Relaxed structures from a DFT study of the reaction Ga(CH3)2* + H* → GaCH3* + CH4(g) (elimination from an adsorbed fragment; the group's CH3 leaves with the other site's H) at the two atoms of one dimer (Ge-Ga(CH3)2 and Ge-H) on otherwise H-covered Ge(001)-2×1

They can include metastable forms and reference structures, such as a clean host or a free molecule. Learned potentials proposed many of the starting structures, and made any amorphous part.

A slab (C2GaGe112H53), relaxed in r2SCAN+rVV10 with the first 64 atoms held:
168
Lattice="16.001 0 0 0 16.001 0 0 0 27.5" pbc="T T F"
H 2 0.829 6
H 6 0.829 6
H 10.001 0.829 6
H 14.001 0.829 6
H 2 3.171 6
H 6 3.171 6
H 10.001 3.171 6
H 14.001 3.171 6
H 2 4.829 6
H 6 4.829 6
H 10.001 4.829 6
H 14.001 4.829 6
H 2 7.171 6
H 6 7.171 6
H 10.001 7.171 6
H 14.001 7.171 6
H 2 8.83 6
H 6 8.83 6
H 10.001 8.83 6
H 14.001 8.83 6
H 2 11.172 6
H 6 11.172 6
H 10.001 11.172 6
H 14.001 11.172 6
H 2 12.83 6
H 6 12.83 6
H 10.001 12.83 6
H 14.001 12.83 6
H 2 15.172 6
H 6 15.172 6
H 10.001 15.172 6
H 14.001 15.172 6
Ge 2 2 7
Ge 6 2 7
Ge 10.001 2 7
Ge 14.001 2 7
Ge 2 6 7
Ge 6 6 7
Ge 10.001 6 7
Ge 14.001 6 7
Ge 2 10.001 7
Ge 6 10.001 7
Ge 10.001 10.001 7
Ge 14.001 10.001 7
Ge 2 14.001 7
Ge 6 14.001 7
Ge 10.001 14.001 7
Ge 14.001 14.001 7
Ge 0 2 8.414
Ge 4 2 8.414
Ge 8.001 2 8.414
Ge 12.001 2 8.414
Ge 0 6 8.414
Ge 4 6 8.414
Ge 8.001 6 8.414
Ge 12.001 6 8.414
Ge 0 10.001 8.414
Ge 4 10.001 8.414
Ge 8.001 10.001 8.414
Ge 12.001 10.001 8.414
Ge 0 14.001 8.414
Ge 4 14.001 8.414
Ge 8.001 14.001 8.414
Ge 12.001 14.001 8.414
Ge 4.031 0 9.822
Ge 7.969 0 9.822
Ge 12.031 0 9.823
Ge 15.969 0 9.823
Ge 4.033 4.001 9.823
Ge 7.97 4 9.822
Ge 12.032 4 9.822
Ge 15.969 4 9.822
Ge 4.032 8 9.821
Ge 7.969 8 9.822
Ge 12.032 8 9.821
Ge 15.969 8.001 9.823
Ge 4.032 12.001 9.822
Ge 7.97 12.001 9.822
Ge 12.033 12.002 9.821
Ge 15.969 12 9.823
Ge 2 -0.001 11.149
Ge 10 0 11.149
Ge 2 3.999 11.148
Ge 10 4 11.15
Ge 2.001 8.001 11.149
Ge 10.002 8.001 11.147
Ge 2.001 12 11.15
Ge 10.002 12.002 11.147
Ge 5.999 0 11.319
Ge 14 -0.001 11.322
Ge 6.002 4.002 11.321
Ge 14 4 11.321
Ge 5.999 8.001 11.318
Ge 14 8 11.321
Ge 6 12.001 11.319
Ge 14 11.999 11.322
Ge 1.999 2 12.512
Ge 10 2 12.512
Ge 1.999 6 12.511
Ge 10.003 6.003 12.511
Ge 2.002 10 12.514
Ge 10.003 10.002 12.505
Ge 2 14 12.513
Ge 9.999 14 12.512
Ge 6 2 12.78
Ge 13.998 2 12.784
Ge 6.006 6.004 12.783
Ge 13.998 6 12.783
Ge 6.005 10.001 12.779
Ge 13.997 9.999 12.785
Ge 6 14.001 12.781
Ge 13.999 13.999 12.784
Ge 0.117 1.999 14.072
Ge 3.883 1.998 14.07
Ge 8.117 2.001 14.069
Ge 11.88 1.999 14.074
Ge 0.117 5.999 14.07
Ge 3.885 5.999 14.067
Ge 8.125 6.026 14.073
Ge 11.878 6.001 14.075
Ge 0.117 10 14.071
Ge 3.888 10 14.073
Ge 8.124 9.977 14.058
Ge 11.876 9.995 14.074
Ge 0.118 14 14.072
Ge 3.883 14 14.071
Ge 8.116 13.999 14.072
Ge 11.879 13.998 14.074
Ge 0.753 -0.001 15.332
Ge 3.248 -0.001 15.332
Ge 8.75 0 15.332
Ge 0.753 4 15.332
Ge 3.248 4 15.329
Ge 8.744 4.009 15.322
Ge 11.241 4.001 15.333
Ge 0.751 7.999 15.331
Ge 3.247 7.997 15.329
Ge 11.22 7.997 15.334
Ge 0.754 11.999 15.333
Ge 3.25 12 15.334
Ge 8.742 11.986 15.317
Ge 11.239 11.997 15.33
Ge 11.245 15.999 15.333
Ge 8.713 8.014 15.407
H 0.218 -0.001 16.775
H 3.783 0.001 16.775
H 8.214 0.001 16.774
H 11.779 -0.001 16.776
H 0.219 4 16.775
H 3.785 4.002 16.772
H 8.206 3.995 16.765
H 11.773 4.002 16.777
H 0.221 7.998 16.775
H 3.776 7.989 16.774
H 11.788 8 16.768
H 0.22 11.998 16.776
H 3.786 12.001 16.777
H 8.212 11.983 16.764
H 11.77 11.998 16.775
H 5.997 9.836 17.153
Ga 7.774 8.032 17.65
C 6.389 9.356 18.05
H 8.875 5.874 18.505
H 5.564 8.897 18.6
H 6.822 10.13 18.69
C 8.487 6.779 18.972
H 9.317 7.264 19.494
H 7.736 6.511 19.716

A slab (CGaGe112H49), relaxed in r2SCAN+rVV10 with the first 64 atoms held:
163
Lattice="16.001 0 0 0 16.001 0 0 0 27.5" pbc="T T F"
H 2 0.829 6
H 6 0.829 6
H 10.001 0.829 6
H 14.001 0.829 6
H 2 3.171 6
H 6 3.171 6
H 10.001 3.171 6
H 14.001 3.171 6
H 2 4.829 6
H 6 4.829 6
H 10.001 4.829 6
H 14.001 4.829 6
H 2 7.171 6
H 6 7.171 6
H 10.001 7.171 6
H 14.001 7.171 6
H 2 8.83 6
H 6 8.83 6
H 10.001 8.83 6
H 14.001 8.83 6
H 2 11.172 6
H 6 11.172 6
H 10.001 11.172 6
H 14.001 11.172 6
H 2 12.83 6
H 6 12.83 6
H 10.001 12.83 6
H 14.001 12.83 6
H 2 15.172 6
H 6 15.172 6
H 10.001 15.172 6
H 14.001 15.172 6
Ge 2 2 7
Ge 6 2 7
Ge 10.001 2 7
Ge 14.001 2 7
Ge 2 6 7
Ge 6 6 7
Ge 10.001 6 7
Ge 14.001 6 7
Ge 2 10.001 7
Ge 6 10.001 7
Ge 10.001 10.001 7
Ge 14.001 10.001 7
Ge 2 14.001 7
Ge 6 14.001 7
Ge 10.001 14.001 7
Ge 14.001 14.001 7
Ge 0 2 8.414
Ge 4 2 8.414
Ge 8.001 2 8.414
Ge 12.001 2 8.414
Ge 0 6 8.414
Ge 4 6 8.414
Ge 8.001 6 8.414
Ge 12.001 6 8.414
Ge 0 10.001 8.414
Ge 4 10.001 8.414
Ge 8.001 10.001 8.414
Ge 12.001 10.001 8.414
Ge 0 14.001 8.414
Ge 4 14.001 8.414
Ge 8.001 14.001 8.414
Ge 12.001 14.001 8.414
Ge 4.032 0 9.822
Ge 7.968 0 9.822
Ge 12.033 0 9.822
Ge 15.969 0 9.822
Ge 4.029 3.998 9.818
Ge 7.971 4.001 9.824
Ge 12.03 4.001 9.824
Ge 15.972 3.998 9.818
Ge 4.032 8.001 9.823
Ge 7.972 8.001 9.826
Ge 12.029 8 9.826
Ge 15.969 8.001 9.823
Ge 4.031 12.001 9.821
Ge 7.969 12.001 9.822
Ge 12.033 12.001 9.822
Ge 15.97 12.001 9.821
Ge 2 -0.001 11.149
Ge 10.001 0.002 11.146
Ge 2 3.999 11.148
Ge 2 8 11.148
Ge 2 11.999 11.149
Ge 10.001 12.006 11.148
Ge 10.001 4.005 11.16
Ge 10.001 8.001 11.161
Ge 6 -0.001 11.32
Ge 14.001 -0.001 11.32
Ge 5.996 3.994 11.311
Ge 14.005 3.994 11.311
Ge 6 7.998 11.321
Ge 14.001 7.998 11.321
Ge 6 12 11.319
Ge 14.001 12 11.319
Ge 2 1.999 12.511
Ge 10.001 1.999 12.511
Ge 2 5.999 12.511
Ge 10 6.011 12.536
Ge 2 9.999 12.512
Ge 10.001 10.003 12.518
Ge 2 14 12.512
Ge 10.001 14.005 12.509
Ge 6.001 1.999 12.781
Ge 14 1.999 12.78
Ge 5.99 5.989 12.77
Ge 14.009 5.989 12.771
Ge 5.997 10.001 12.783
Ge 14.003 10 12.783
Ge 6.001 14 12.782
Ge 14 14 12.782
Ge 0.117 1.999 14.07
Ge 3.883 1.999 14.071
Ge 8.12 1.999 14.07
Ge 11.882 1.999 14.071
Ge 0.118 5.998 14.068
Ge 3.881 5.998 14.069
Ge 8.093 6.002 14.07
Ge 11.906 6.007 14.072
Ge 0.118 9.999 14.072
Ge 3.881 9.999 14.073
Ge 8.118 10.016 14.074
Ge 11.882 10.012 14.074
Ge 0.117 14 14.071
Ge 3.882 13.999 14.071
Ge 8.12 14.007 14.069
Ge 11.881 14.006 14.07
Ge 0.752 -0.001 15.331
Ge 3.248 -0.001 15.331
Ge 8.753 0.002 15.333
Ge 11.248 0.002 15.333
Ge 0.752 3.999 15.33
Ge 3.247 3.999 15.331
Ge 8.751 4.003 15.323
Ge 11.252 4.006 15.323
Ge 0.751 7.997 15.33
Ge 3.247 7.997 15.331
Ge 8.691 8.008 15.342
Ge 0.752 12 15.332
Ge 3.247 12 15.333
Ge 8.753 12.013 15.337
Ge 11.249 12.011 15.335
Ge 11.325 8.01 15.361
H 0.217 -0.001 16.774
H 3.782 0 16.774
H 8.215 -0.001 16.775
H 11.786 0.001 16.775
H 0.216 3.999 16.773
H 3.783 4 16.773
H 8.224 3.995 16.772
H 11.778 4.001 16.772
H 0.216 7.995 16.773
H 3.783 7.995 16.774
H 0.217 12 16.775
H 3.783 12.002 16.775
H 8.214 12.012 16.778
H 11.788 12.009 16.777
Ga 9.986 7.61 17.347
H 10.049 5.454 18.604
C 10.027 6.492 18.946
H 10.924 6.691 19.531
H 9.137 6.647 19.555
